Calculated properties

1. zirconium(IV) silicate (ZrSiO₄) (I4₁/amd), temperature: 600: Boltzmann equation in the hybrid HSE06 mean phonon thermal conductivity at 600 K from Boltzmann transport with the HSE06 hybrid functional 10.01 W m⁻¹ K⁻¹, LTC in the most thermally resistive direction at 600 K from the phonon Boltzmann equation at the HSE06 level 9.32 W m⁻¹ K⁻¹, highest-to-lowest directional ratio of lattice thermal conductivity κ_l at 600 K obtained by solving the BTE with HSE06 1.22, mean relative phonon linewidth at 600 K (BTE, HSE06) 2.00 %, proportion of lattice thermal conductivity due to interband phonon tunnelling at 600 K (Boltzmann transport, HSE06) 6.00 %